Crystal & Space group & Theory & Bulk elastic modulus [GPa] \\
\hline
tetragonal Ba$_3$SrIn$_4$P$_4$ & I4mm & PBEsol & 36 \\
trigonal dihafnium nitride & P$\bar{3}$m1 & PET-OMAD-S (machine-learned potential) & 169 \\